Formula, Space group, System, Theory, Result
Sn₄Si₂Ge₅N, #38, dopants on mutually distant sites, r2SCAN+SOC, density of states within about 0.4 eV of the Fermi level 0.142 states/eV per atom
MgAgF₄, #14, "(001) facet, 13.5 Å thick film", TASK, density of states within about 0.2 eV of the Fermi level 0.584 states/eV per atom